{"compound": "α-cristobalite SiO2(101) surface with a single-silanol density of 4.9 nm⁻²", "system": "reaction O-WF5* + Si2H6 → O-WHF4* + SiH2(SiH3)F (ligand swap with a co-reactant; following O-H* + WF6 → O-WF5* + HF; the grafted W is bonded to one O of the surface), surface cell area 1.63 nm²", "method": "r2SCAN+rVV10", "R(W-H) in the transition-state geometry, new bond [Å]": 1.86, "R(Si-F) in the transition-state geometry, new bond [Å]": 1.96, "R(H-Si) in the transition-state geometry, bond broken [Å]": 1.62, "R(W-F) in the transition-state geometry, bond broken [Å]": 2.11, "νi(TS), lower bound [cm-1]": 130}